Calculations on Cu3BS4 (I-42m) with phonons alone in r2SCAN, at 300 K yield an electron MFP at 300 K (r²SCAN, incl. SOC correction if any) of 7.6 nm and a r2SCAN electron-phonon resistivity at 300 K, SOC-corrected where applicable of 31.70 μΩ cm.

Calculations on scandium zirconium nitride (ScZr4N4) (I4/m) with phonons alone in r2SCAN, at 300 K yield an electron MFP at 300 K (r²SCAN, incl. SOC correction if any) of 4.9 nm and a phonon-limited electrical resistivity at 300 K of 35.73 μΩ cm.

With the Boltzmann equation for a metal (on r2SCAN's electron-phonon coupling, with PBEsol's spin-orbit correction), we obtain for Ti2SnC MAX phase (P6_3/mmc) an electron MFP at 300 K (r²SCAN, incl. SOC correction if any) of 9.9 nm, a phonon-limited electrical resistivity at 300 K of 14.30 μΩ cm, a r2SCAN square-wire resistivity ρ (w = 8 nm, T = 300 K, any SOC correction included) of 20.7 μΩ cm, a r2SCAN Drude scattering time τ of electrons at 300 K, including any SOC correction of 16.3 fs, a r2SCAN electrical resistivity anisotropy ratio (max/min, including any SOC correction) of 2.66 and a phonon-limited resistivity at 300 K along the most conductive direction (r2SCAN, with any spin-orbit correction) of 11.32 μΩ cm.

Calculations on ScPd5Sb (P4/mmm) with the Boltzmann equation for a metal (on r2SCAN's electron-phonon coupling, with PBEsol's spin-orbit correction) yield an electron MFP at 300 K (r²SCAN, incl. SOC correction if any) of 24.2 nm, a phonon-limited electrical resistivity at 300 K of 16.49 μΩ cm, a r2SCAN square-wire resistivity ρ (w = 8 nm, T = 300 K, any SOC correction included) of 42.2 μΩ cm, a r2SCAN Drude scattering time τ of electrons at 300 K, including any SOC correction of 30.7 fs, a r2SCAN electrical resistivity anisotropy ratio (max/min, including any SOC correction) of 1.60 and a phonon-limited resistivity at 300 K along the most conductive direction (r2SCAN, with any spin-orbit correction) of 12.37 μΩ cm.

With phonons alone in r2SCAN, at 300 K, we obtain for zirconium zinc nitride (Zr3Zn3N) (Fd-3m) an electron MFP at 300 K (r²SCAN, incl. SOC correction if any) of 3.0 nm and a phonon-limited electrical resistivity at 300 K of 127.89 μΩ cm.

Calculations on scandium hafnium nitride (Sc5Hf3N8) (R-3m) with the Boltzmann equation for a metal (on r2SCAN's electron-phonon coupling, with PBEsol's spin-orbit correction) yield an electron MFP at 300 K (r²SCAN, incl. SOC correction if any) of 12.8 nm, a phonon-limited electrical resistivity at 300 K of 10.23 μΩ cm, a r2SCAN square-wire resistivity ρ (w = 8 nm, T = 300 K, any SOC correction included) of 26.9 μΩ cm, a r2SCAN Drude scattering time τ of electrons at 300 K, including any SOC correction of 13.1 fs, a r2SCAN electrical resistivity anisotropy ratio (max/min, including any SOC correction) of 1.01 and a phonon-limited resistivity at 300 K along the most conductive direction (r2SCAN, with any spin-orbit correction) of 10.21 μΩ cm.

Calculations on Zr2Si (I4/mcm) with phonons alone in r2SCAN, at 300 K yield an electron MFP at 300 K (r²SCAN, incl. SOC correction if any) of 9.9 nm and a phonon-limited electrical resistivity at 300 K of 20.43 μΩ cm. In the lab, it shows a resistivity of 49.4 μΩ cm (tetragonal).

Calculations on LaPd (Cmcm) with phonons alone in r2SCAN, at 300 K yield an electron MFP at 300 K (r²SCAN, incl. SOC correction if any) of 5.6 nm and a r2SCAN electron-phonon resistivity at 300 K, SOC-corrected where applicable of 22.73 μΩ cm.

With the Boltzmann equation for a metal (on r2SCAN's electron-phonon coupling, with PBEsol's spin-orbit correction), we obtain for lanthanum tin selenide (La4SnSe3) (I4/mmm) an electron MFP at 300 K (r²SCAN, incl. SOC correction if any) of 8.0 nm, a phonon-limited electrical resistivity at 300 K of 29.51 μΩ cm, a r2SCAN square-wire resistivity ρ (w = 8 nm, T = 300 K, any SOC correction included) of 51.9 μΩ cm, a r2SCAN Drude scattering time τ of electrons at 300 K, including any SOC correction of 13.0 fs, a r2SCAN electrical resistivity anisotropy ratio (max/min, including any SOC correction) of 1.02 and a phonon-limited resistivity at 300 K along the most conductive direction (r2SCAN, with any spin-orbit correction) of 29.34 μΩ cm.

With phonons alone in r2SCAN, at 300 K, we obtain for scandium gallium arsenide (Sc2GaAs) (Cmcm) an electron MFP at 300 K (r²SCAN, incl. SOC correction if any) of 8.2 nm and a r2SCAN electron-phonon resistivity at 300 K, SOC-corrected where applicable of 34.63 μΩ cm.

With the Boltzmann equation for a metal (on r2SCAN's electron-phonon coupling, with PBEsol's spin-orbit correction), we obtain for intermetallic HfIr2Zn (Fm-3m) an electron MFP at 300 K (r²SCAN, incl. SOC correction if any) of 67.1 nm, a phonon-limited electrical resistivity at 300 K of 9.87 μΩ cm, a r2SCAN square-wire resistivity ρ (w = 8 nm, T = 300 K, any SOC correction included) of 84.6 μΩ cm, a r2SCAN Drude scattering time τ of electrons at 300 K, including any SOC correction of 91.7 fs, a r2SCAN electrical resistivity anisotropy ratio (max/min, including any SOC correction) of 1.00 and a phonon-limited resistivity at 300 K along the most conductive direction (r2SCAN, with any spin-orbit correction) of 9.87 μΩ cm.

With phonons alone in r2SCAN, at 300 K, we obtain for intermetallic HoIn3 (Pm-3m) an electron MFP at 300 K (r²SCAN, incl. SOC correction if any) of 10.0 nm and a r2SCAN electron-phonon resistivity at 300 K, SOC-corrected where applicable of 12.75 μΩ cm.

Calculations on Ti4BN2 (Cmcm) with phonons alone in r2SCAN, at 300 K yield an electron MFP at 300 K (r²SCAN, incl. SOC correction if any) of 5.7 nm and a phonon-limited electrical resistivity at 300 K of 39.32 μΩ cm.

Calculations on Ta3Al2C (P4132) with the Boltzmann equation for a metal (on r2SCAN's electron-phonon coupling, with PBEsol's spin-orbit correction) yield an electron MFP at 300 K (r²SCAN, incl. SOC correction if any) of 4.6 nm, a r2SCAN electron-phonon resistivity at 300 K, SOC-corrected where applicable of 96.33 μΩ cm, a r2SCAN square-wire resistivity ρ (w = 8 nm, T = 300 K, any SOC correction included) of 152.6 μΩ cm, a Drude relaxation time at 300 K of 13.6 fs, a r2SCAN electrical resistivity anisotropy ratio (max/min, including any SOC correction) of 1.00 and a phonon-limited resistivity at 300 K along the most conductive direction (r2SCAN, with any spin-orbit correction) of 96.33 μΩ cm.

With phonons alone in r2SCAN, at 300 K, we obtain for niobium sulfide (Nb3S2) (I4/mmm) (remark: relaxed again to a c axis 8% longer than its try's) an electron MFP at 300 K (r²SCAN, incl. SOC correction if any) of 5.5 nm and a phonon-limited electrical resistivity at 300 K of 32.33 μΩ cm.

Calculations on indium tin telluride (InSnTe2) (R-3m) with the Boltzmann equation for a metal (on r2SCAN's electron-phonon coupling, with PBEsol's spin-orbit correction) yield an electron MFP at 300 K (r²SCAN, incl. SOC correction if any) of 3.4 nm, a r2SCAN electron-phonon resistivity at 300 K, SOC-corrected where applicable of 62.17 μΩ cm, a r2SCAN square-wire resistivity ρ (w = 8 nm, T = 300 K, any SOC correction included) of 77.3 μΩ cm, a Drude relaxation time at 300 K of 3.72 fs, a r2SCAN electrical resistivity anisotropy ratio (max/min, including any SOC correction) of 1.12 and a phonon-limited resistivity at 300 K along the most conductive direction (r2SCAN, with any spin-orbit correction) of 57.84 μΩ cm.

With phonons alone in r2SCAN, at 300 K, we obtain for scandium oxide (Sc5O7) (C2/m) an electron MFP at 300 K (r²SCAN, incl. SOC correction if any) of 7.0 nm and a phonon-limited electrical resistivity at 300 K of 56.20 μΩ cm.

With phonons alone in r2SCAN, at 300 K, we obtain for molybdenum gallium carbide (Mo2Ga2C) (P6_3/mmc) an electron MFP at 300 K (r²SCAN, incl. SOC correction if any) of 6.5 nm and a r2SCAN electron-phonon resistivity at 300 K, SOC-corrected where applicable of 27.55 μΩ cm.

With phonons alone in r2SCAN, at 300 K, we obtain for palladium sulfide (Pd16S7) (I-43m) an electron MFP at 300 K (r²SCAN, incl. SOC correction if any) of 1.9 nm and a phonon-limited electrical resistivity at 300 K of 187.29 μΩ cm.

With phonons alone in r2SCAN, at 300 K, we obtain for vanadium zinc carbide (V2ZnC) (P6_3/mmc) an electron MFP at 300 K (r²SCAN, incl. SOC correction if any) of 5.6 nm and a phonon-limited electrical resistivity at 300 K of 57.02 μΩ cm.

Calculations on Ta4MoC4 (I4/m) with the Boltzmann equation for a metal (on r2SCAN's electron-phonon coupling, with PBEsol's spin-orbit correction) yield an electron MFP at 300 K (r²SCAN, incl. SOC correction if any) of 7.2 nm, a phonon-limited electrical resistivity at 300 K of 30.12 μΩ cm, a r2SCAN square-wire resistivity ρ (w = 8 nm, T = 300 K, any SOC correction included) of 42.9 μΩ cm, a r2SCAN Drude scattering time τ of electrons at 300 K, including any SOC correction of 11.2 fs, a r2SCAN electrical resistivity anisotropy ratio (max/min, including any SOC correction) of 1.53 and a phonon-limited resistivity at 300 K along the most conductive direction (r2SCAN, with any spin-orbit correction) of 26.65 μΩ cm.

Calculations on scandium gallium sulfide (Sc4GaS3) (I4/mmm) with phonons alone in r2SCAN, at 300 K yield an electron MFP at 300 K (r²SCAN, incl. SOC correction if any) of 11.4 nm and a r2SCAN electron-phonon resistivity at 300 K, SOC-corrected where applicable of 23.79 μΩ cm.

With the Boltzmann equation for a metal (on r2SCAN's electron-phonon coupling, with PBEsol's spin-orbit correction), we obtain for tantalum nitride (Ta2N) (P-31m) an electron MFP at 300 K (r²SCAN, incl. SOC correction if any) of 5.4 nm, a r2SCAN electron-phonon resistivity at 300 K, SOC-corrected where applicable of 32.83 μΩ cm, a r2SCAN square-wire resistivity ρ (w = 8 nm, T = 300 K, any SOC correction included) of 29.3 μΩ cm, a Drude relaxation time at 300 K of 9.88 fs, a r2SCAN electrical resistivity anisotropy ratio (max/min, including any SOC correction) of 2.26 and a phonon-limited resistivity at 300 K along the most conductive direction (r2SCAN, with any spin-orbit correction) of 20.62 μΩ cm.

Calculations on intermetallic Ba2PdSn6 (P-3m1) with the Boltzmann equation for a metal (on r2SCAN's electron-phonon coupling, with PBEsol's spin-orbit correction) yield an electron MFP at 300 K (r²SCAN, incl. SOC correction if any) of 5.4 nm, a r2SCAN electron-phonon resistivity at 300 K, SOC-corrected where applicable of 54.50 μΩ cm, a r2SCAN square-wire resistivity ρ (w = 8 nm, T = 300 K, any SOC correction included) of 75.9 μΩ cm, a r2SCAN Drude scattering time τ of electrons at 300 K, including any SOC correction of 6.6 fs, a ρ_max/ρ_min over crystal directions of 1.40 and an electron-phonon resistivity at 300 K along the direction of highest conductivity of 49.36 μΩ cm.